DFT results

La2Fe2P2N (space group #12) / AM05 (remark: doubtful: it includes the strain energy of another functional's geometry) / formation energy -1.17 eV per atom
ordered Zr0.375Ti0.625N (space group #166) / r²SCAN+SOC (remark: doubtful: it includes the strain energy of another functional's geometry) / formation energy -1.90 eV per atom